First-principles data

compound & case & method & remark & result \\
\hline
initially bare Si(100), with buckled dimers (p(2×2)), after adding 10.2 Cl per nm² & one impact of a neutral 25 eV Kr atom, incident along the normal, aimed at a point 0.1 Å from the highest Si atom, on a line that passes 1.85 Å from Cl 1.0 Å above the top and 0.10 Å from Si at the top, slab at 0 K, depths below the host's highest atom, negative above it & r2SCAN molecular dynamics & one trajectory, not a mean & slab KE at t = 665.1 fs 5.12 eV; slab KE at t = 749.1 fs 5.19 eV \\
bare TiN(100) surface & one impact of a neutral 50 eV Ar atom, incident along the normal, aimed at a point 0.1 Å from the middle of the widest gap between the top atoms, on a line that passes 1.40 Å from N at the top and 1.58 Å from N at the top, slab at 0 K, depths below the host's highest atom, negative above it & r2SCAN molecular dynamics & one trajectory, not a mean & slab KE at t = 0.8 fs 0.00 eV; slab KE at t = 5 fs 0.00 eV; slab KE at t = 9.2 fs 0.00 eV; slab KE at t = 13.4 fs 0.02 eV; slab KE at t = 17.8 fs 0.51 eV; slab KE at t = 22.8 fs 4.01 eV \\
a-Si3N4 with F and NH after structural rearrangement & one impact of a neutral 50 eV Ar atom, incident along the normal, on a line that passes 0.33 Å from H 1.0 Å below the top and 0.78 Å from N 1.8 Å below the top, slab at 0 K, depths below the host's highest atom, negative above it & r2SCAN molecular dynamics & one trajectory, not a mean; a learned potential made the glass & slab KE at t = 0.8 fs 0.00 eV; slab KE at t = 5 fs 0.00 eV; slab KE at t = 9.2 fs 0.02 eV; slab KE at t = 13.5 fs 1.17 eV; slab KE at t = 16.9 fs 5.72 eV; slab KE at t = 18.4 fs 7.64 eV \\
clean (111)-oriented copper surface & one impact of a neutral 5 eV Cl atom, incident along the normal, on a line that passes 0.71 Å from Cu at the top and 1.90 Å from Cu at the top, slab at 0 K, depths below the host's highest atom, negative above it & r2SCAN molecular dynamics & the total energy wasn't well conserved; one trajectory, not a mean & slab KE at t = 70.9 fs 3.10 eV; slab KE at t = 87.8 fs 2.26 eV; slab KE at t = 166.3 fs 2.32 eV; slab KE at t = 261.7 fs 2.21 eV; slab KE at t = 382.4 fs 2.06 eV; slab KE at t = 495.4 fs 1.86 eV \\